crystal	space group	case	theory	result
ordered Ta<sub>0.5</sub>Nb<sub>0.5</sub>P	Imm2, orthorhombic	(100) face, 5.0 Å film	r²SCAN	surface energy 2.9 J/m²
HfSi2C3	Cmc21	(110) surface, 5.0 Å film	HSEsol	calculated band gap 1.8 eV